Computed values

Q: What does GGA-PBEsol give for the band of the symmetric C-H stretch of CH3 bonded to Si (2 modes per cell) at the reacting site after the step O-H* + SiMe3(OMe) → O-SiMe2(OMe)* + CH4 on α-cristobalite SiO2(101) with 4.9 single silanols per nm² (1.6 nm² cell) (remark: not checked against measurements; the product may have lower forms)?
A: The infrared intensity (per cell, field normal to the surface) is 3.4 km/mol.

Q: What does GGA-PBEsol give for the band of the symmetric As-H stretch of AsH2 bonded to Ge (mixed with the Si-H stretch of SiH bonded to three Si; one mode per cell) at the reacting site after the step AsH3(g) → AsH2* + H* (at two bonded surface atoms (bare Ge and bare Ge)) on otherwise H-terminated Si(110) (1.3 nm² supercell) (remark: not checked against measurements; the product may have lower forms; rough, from few k-points)?
A: The infrared intensity (per cell, summed over both in-plane directions) is 130 km/mol.

Q: What does GGA-PBEsol give for the band of the symmetric N-H stretch of weakly hydrogen-bonded NH2 bonded to Si (2 modes per cell) at the reacting site after the step N-H* + SiPh(OMe)3 → N-SiPh(OMe)2* + MeOH on β-Si3N4(0001) covered with NH2 (6.0 nm⁻²) and NH (6.0 nm⁻²) (1.5 nm² supercell) (remark: not checked against measurements; the product may have lower forms; rough, from few k-points)?
A: The infrared intensity (per cell, summed over both in-plane directions) is 120 km/mol.